{"compound": "NiZrO3 (nickel zirconium oxide)", "space_group": "#148", "method": "rMS-RPBEl", "remark": "doubtful: it includes the strain energy of another functional's geometry", "enthalpy of formation [eV atom⁻¹]": -2.18}
{"compound": "Ga6N3P2As", "space_group": "Pmm2", "method": "HSE06", "remark": "doubtful: it includes the strain energy of another functional's geometry", "enthalpy of formation [eV atom⁻¹]": -0.28}
{"compound": "BeAg2GeS4", "space_group": "#121", "method": "PET-MAD-S 1.6 (machine-learned potential)", "enthalpy of formation [eV atom⁻¹]": -0.52}
{"compound": "anatase-type SnO2", "method": "GGA-PBEsol", "enthalpy of formation [eV atom⁻¹]": -1.70, "observed": "SnO2 (tetragonal, P42/mnm): formation enthalpy -577.6 kJ/mol (298.15 K)"}
{"compound": "Cu-Au-In-Sn compound CuAuInSn2", "space_group": "#156", "method": "PET-OMat-S (machine-learned potential)", "enthalpy of formation [eV atom⁻¹]": -0.02}
{"compound": "Mg-Ir-Rh-Al compound MgIrRhAl", "space_group": "#216", "method": "SCAN", "enthalpy of formation [eV atom⁻¹]": -0.95}
{"compound": "Cd6ZnTe7", "space_group": "R3m", "method": "r²SCAN", "enthalpy of formation [eV atom⁻¹]": -0.55}
{"compound": "hexagonal Fe3Ge", "method": "r²SCAN", "enthalpy of formation [eV atom⁻¹]": -0.04}
{"compound": "ZrFe2Sn", "space_group": "Fm-3m", "method": "RPA@r2SCAN", "enthalpy of formation [eV atom⁻¹]": -0.25}
{"compound": "Mo-Cu compound MoCu", "space_group": "#51", "method": "vdW-DF3-opt1", "enthalpy of formation [eV atom⁻¹]": 0.22}
{"compound": "Ga2Al4As5P", "space_group": "#156", "method": "SevenNet-l3i5 (machine-learned potential)", "enthalpy of formation [eV atom⁻¹]": -0.46}
{"compound": "Mo4CrSi3 (molybdenum chromium silicide)", "space_group": "#140", "method": "MACE-MPA-0 (machine-learned potential)", "enthalpy of formation [eV atom⁻¹]": -0.40}
{"compound": "PdSe2Br6", "space_group": "#2", "method": "SevenNet-0+D3(BJ) (machine-learned potential)", "remark": "doubtful: it relaxed to a cell whose proportions differ from the given one's by over 8%", "enthalpy of formation [eV atom⁻¹]": -0.44}
{"compound": "Lu2AsTe", "space_group": "#156", "method": "PET-OMAD-S (machine-learned potential)", "enthalpy of formation [eV atom⁻¹]": -1.24}
{"compound": "NbBi6O12 (niobium bismuth oxide)", "space_group": "#148", "method": "LDA", "remark": "doubtful: it includes the strain energy of another functional's geometry", "enthalpy of formation [eV atom⁻¹]": -1.69}
{"compound": "KScSSe", "space_group": "#160", "method": "GGA-PBEsol", "enthalpy of formation [eV atom⁻¹]": -1.71}
{"compound": "Hf6CSb", "space_group": "#148", "method": "GGA-PBEsol", "enthalpy of formation [eV atom⁻¹]": -0.39}
{"compound": "Co2MgSi (cobalt magnesium silicide)", "space_group": "#225", "method": "BEEF-vdW", "enthalpy of formation [eV atom⁻¹]": -0.30}
{"compound": "Co-Ni-Cu-Sn compound CoNi2CuSn4", "space_group": "#156", "method": "GGA-PBEsol", "enthalpy of formation [eV atom⁻¹]": -0.18}
{"compound": "Ta2NbGe2", "space_group": "P4/mbm", "method": "r²SCAN", "enthalpy of formation [eV atom⁻¹]": -0.36}
{"compound": "Pt-Cu compound PtCu2", "space_group": "#164", "method": "LDA", "remark": "doubtful: it includes the strain energy of another functional's geometry", "enthalpy of formation [eV atom⁻¹]": -0.07}
{"compound": "K2Li2HfTe4 (potassium lithium hafnium telluride)", "space_group": "#12", "method": "AM05", "remark": "doubtful: it includes the strain energy of another functional's geometry", "enthalpy of formation [eV atom⁻¹]": -0.96}
{"compound": "LaSO", "space_group": "#64", "method": "AM05", "remark": "doubtful: it includes the strain energy of another functional's geometry", "enthalpy of formation [eV atom⁻¹]": -2.58}
{"compound": "Bi-Ni-Cu-Sn compound BiNi8CuSn2", "space_group": "#156", "method": "r2SCAN+rVV10", "enthalpy of formation [eV atom⁻¹]": 0.03}
{"compound": "Fe-Co-Pt compound FeCoPt5", "space_group": "#160", "method": "GGA-PBEsol", "enthalpy of formation [eV atom⁻¹]": -0.08}
{"compound": "GeSi10C5", "space_group": "P3m1", "method": "rev-vdW-DF2", "remark": "doubtful: it includes the strain energy of another functional's geometry", "enthalpy of formation [eV atom⁻¹]": 0.60}
{"compound": "Zr-Co-Al compound ZrCo5Al2", "space_group": "#166", "method": "MACE-MPA-0 (machine-learned potential)", "enthalpy of formation [eV atom⁻¹]": -0.34}
{"compound": "CsSrP (cesium strontium phosphide)", "space_group": "#129", "method": "mBEEF", "enthalpy of formation [eV atom⁻¹]": -0.88}
{"compound": "B2AsBi", "space_group": "#160", "method": "PET-MAD-S 1.6 (machine-learned potential)", "enthalpy of formation [eV atom⁻¹]": 0.44}
{"compound": "ordered Ba1.5Sr0.5PdO3", "space_group": "#5", "method": "mBEEF", "remark": "doubtful: it includes the strain energy of another functional's geometry", "enthalpy of formation [eV atom⁻¹]": -2.27}
{"compound": "Y3RuGa3Ge2", "space_group": "P-62m", "method": "PET-MAD-S 1.6 (machine-learned potential)", "enthalpy of formation [eV atom⁻¹]": -0.84}
{"compound": "PAt3", "space_group": "#148", "method": "r2SCAN+D3(BJ)", "enthalpy of formation [eV atom⁻¹]": -0.22}